{"compound": "YMg5Au2", "space_group": "Immm", "method": "r²SCAN", "mean Bader basin volume (Y) [Å³]": 18.7, "mean Bader basin volume (Mg) [Å³]": 10.9, "mean Bader basin volume (Au) [Å³]": 49.7}
{"compound": "tetragonal Zn3CaBa2Ge4", "space_group": "P-4m2, tetragonal", "method": "r²SCAN", "mean Bader basin volume (Ba) [Å³]": 26.9, "mean Bader basin volume (Ca) [Å³]": 14.1, "mean Bader basin volume (Zn) [Å³]": 19.0, "mean Bader basin volume (Ge) [Å³]": 28.3}
{"compound": "Ti4Mn3Co", "space_group": "P4/mmm", "method": "r²SCAN", "mean Bader basin volume (Ti) [Å³]": 10.1, "mean Bader basin volume (Mn) [Å³]": 16.7, "mean Bader basin volume (Co) [Å³]": 16.8}
{"compound": "Cd6PdO8", "space_group": "Fm-3m", "method": "r²SCAN", "mean Bader basin volume (Cd) [Å³]": 14.5, "mean Bader basin volume (Pd) [Å³]": 10.7, "mean Bader basin volume (O) [Å³]": 12.8}
{"compound": "monoclinic HfY2CaAs4", "space_group": "P2/m, monoclinic", "method": "r²SCAN", "mean Bader basin volume (Ca) [Å³]": 13.0, "mean Bader basin volume (Y) [Å³]": 15.6, "mean Bader basin volume (Hf) [Å³]": 14.9, "mean Bader basin volume (As) [Å³]": 32.3}
{"compound": "monoclinic Pd2O2F3", "space_group": "C2/c, monoclinic", "method": "r²SCAN", "mean Bader basin volume (Pd) [Å³]": 11.4, "mean Bader basin volume (O) [Å³]": 10.7, "mean Bader basin volume (F) [Å³]": 11.8}
{"compound": "tetragonal PdIrMg2", "space_group": "P4/mmm, tetragonal", "method": "r²SCAN", "mean Bader basin volume (Mg) [Å³]": 5.1, "mean Bader basin volume (Ir) [Å³]": 27.4, "mean Bader basin volume (Pd) [Å³]": 22.8}
{"compound": "Pd8Ga2Sn", "space_group": "Immm", "method": "r²SCAN", "mean Bader basin volume (Pd) [Å³]": 16.6, "mean Bader basin volume (Ga) [Å³]": 11.7, "mean Bader basin volume (Sn) [Å³]": 15.2}
{"compound": "orthorhombic Pt5PdMg2", "space_group": "Pbam, orthorhombic", "method": "r²SCAN", "mean Bader basin volume (Mg) [Å³]": 5.0, "mean Bader basin volume (Pd) [Å³]": 16.6, "mean Bader basin volume (Pt) [Å³]": 19.0}
{"compound": "orthorhombic barium zincate (BaZnO2)", "space_group": "Cmcm, orthorhombic", "method": "r²SCAN", "mean Bader basin volume (Ba) [Å³]": 22.4, "mean Bader basin volume (Zn) [Å³]": 10.7, "mean Bader basin volume (O) [Å³]": 14.4}
{"compound": "hexagonal SrC6", "space_group": "P6_3/mmc, hexagonal", "method": "r²SCAN", "mean Bader basin volume (Sr) [Å³]": 24.9, "mean Bader basin volume (C) [Å³]": 9.1}
{"compound": "tetragonal AlMg", "space_group": "I4_1/a, tetragonal", "method": "r²SCAN", "mean Bader basin volume (Mg) [Å³]": 7.6, "mean Bader basin volume (Al) [Å³]": 32.5}
{"compound": "rhombohedral Al3Tl2RbF12", "space_group": "R-3m, rhombohedral", "method": "r²SCAN", "mean Bader basin volume (Rb) [Å³]": 22.2, "mean Bader basin volume (Tl) [Å³]": 32.0, "mean Bader basin volume (Al) [Å³]": 3.0, "mean Bader basin volume (F) [Å³]": 14.0}
{"compound": "tetragonal ZnAg4Mg3", "space_group": "I4/mmm, tetragonal", "method": "r²SCAN", "mean Bader basin volume (Mg) [Å³]": 6.1, "mean Bader basin volume (Ag) [Å³]": 26.1, "mean Bader basin volume (Zn) [Å³]": 15.3}
{"compound": "trigonal Ga2Cu2ScLa", "space_group": "P-3m1, trigonal", "method": "r²SCAN", "mean Bader basin volume (La) [Å³]": 24.1, "mean Bader basin volume (Sc) [Å³]": 11.0, "mean Bader basin volume (Cu) [Å³]": 18.8, "mean Bader basin volume (Ga) [Å³]": 21.5}
{"compound": "tetragonal PtMn2Hf3", "space_group": "P4/mmm, tetragonal", "method": "r²SCAN", "mean Bader basin volume (Hf) [Å³]": 13.9, "mean Bader basin volume (Mn) [Å³]": 17.0, "mean Bader basin volume (Pt) [Å³]": 22.5}
{"compound": "triclinic C14H11ClN2O", "space_group": "P-1, triclinic", "method": "r2SCAN+rVV10", "mean Bader basin volume (C) [Å³]": 10.1, "mean Bader basin volume (H) [Å³]": 5.4, "mean Bader basin volume (O) [Å³]": 15.5, "mean Bader basin volume (N) [Å³]": 15.8, "mean Bader basin volume (Cl) [Å³]": 30.8}
{"compound": "tetragonal BiSn2Sr5", "space_group": "I4/mcm, tetragonal", "method": "r²SCAN", "mean Bader basin volume (Sr) [Å³]": 24.4, "mean Bader basin volume (Sn) [Å³]": 52.2, "mean Bader basin volume (Bi) [Å³]": 67.0}
{"compound": "monoclinic C14H6F8Si", "space_group": "C2/c, monoclinic", "method": "r2SCAN+rVV10", "mean Bader basin volume (Si) [Å³]": 4.7, "mean Bader basin volume (C) [Å³]": 9.8, "mean Bader basin volume (H) [Å³]": 6.8, "mean Bader basin volume (F) [Å³]": 15.4}
{"compound": "monoclinic TaZrSe4", "space_group": "C2/m, monoclinic", "method": "r2SCAN+rVV10", "mean Bader basin volume (Zr) [Å³]": 13.2, "mean Bader basin volume (Ta) [Å³]": 13.7, "mean Bader basin volume (Se) [Å³]": 28.8}
{"compound": "CsNd2CuSe4", "space_group": "Cmcm", "method": "r2SCAN+rVV10", "mean Bader basin volume (Cs) [Å³]": 34.6, "mean Bader basin volume (Nd) [Å³]": 20.1, "mean Bader basin volume (Cu) [Å³]": 15.1, "mean Bader basin volume (Se) [Å³]": 34.9}
{"compound": "tetragonal RuNdAsO", "space_group": "P4/nmm, tetragonal", "method": "r²SCAN", "mean Bader basin volume (Nd) [Å³]": 17.6, "mean Bader basin volume (Ru) [Å³]": 18.1, "mean Bader basin volume (As) [Å³]": 21.2, "mean Bader basin volume (O) [Å³]": 13.3}
{"compound": "rhombohedral NiBa2Te3O12", "space_group": "R-3m, rhombohedral", "method": "r2SCAN+U", "mean Bader basin volume (Ba) [Å³]": 28.2, "mean Bader basin volume (Ni) [Å³]": 8.6, "mean Bader basin volume (Te) [Å³]": 8.5, "mean Bader basin volume (O) [Å³]": 14.1}
{"compound": "monoclinic NaLuC2O6", "space_group": "C2/c, monoclinic", "method": "r²SCAN", "mean Bader basin volume (Na) [Å³]": 8.8, "mean Bader basin volume (Lu) [Å³]": 12.1, "mean Bader basin volume (C) [Å³]": 3.2, "mean Bader basin volume (O) [Å³]": 15.6}